When nitrogen in an interstitial position in monoclinic hafnium oxide (total magnetization (μB): 1 for q = -2, 0 for q = -3) is calculated with HISS (remark: one charge is never the lowest (negative U); the same atoms are lower as another defect; such values missed their lab check), the structural relaxation energy of the q = -2 state from the atomic positions of the q = -3 state is 1.99 eV, the electron–phonon coupling strength (Huang–Rhys factor) in charge state -2, from the geometry of charge state -3 is 86, the effective phonon frequency ħΩ for charge state -2 in the -2/-3 configuration coordinate diagram is 21 meV, the structural relaxation energy of the q = -3 state from the atomic positions of the q = -2 state is 1.95 eV, the electron–phonon coupling strength (Huang–Rhys factor) in charge state -3, from the geometry of charge state -2 is 79 and the effective phonon frequency ħΩ for charge state -3 in the -2/-3 configuration coordinate diagram is 22 meV.

When sulfur replacing oxygen in α-alumina (R-3c) (total magnetization (μB): 0 for q = +2, 1 for q = +1) is calculated with HISS (remark: one charge is never the lowest (negative U); a lower electronic state was found; such values missed their lab check), the structural relaxation energy of the q = +2 state from the atomic positions of the q = +1 state is 2.83 eV and the structural relaxation energy of the q = +1 state from the atomic positions of the q = +2 state is 3.72 eV.